scalar-relativistic r2SCAN gives an isolated neutral Ti–Zn atom pair (spin-polarized (unrestricted), lowest state found) a mean-square total spin ⟨S²⟩ at a distance of 1.1 Å of 6.03, a mean-square total spin ⟨S²⟩ at a distance of 1.2 Å of 6.03, a mean-square total spin ⟨S²⟩ at a distance of 1.3 Å of 6.03, a mean-square total spin ⟨S²⟩ at a distance of 1.4 Å of 6.01, a mean-square total spin ⟨S²⟩ at a distance of 1.5 Å of 6.01 and a mean-square total spin ⟨S²⟩ at a distance of 1.6 Å of 6.01.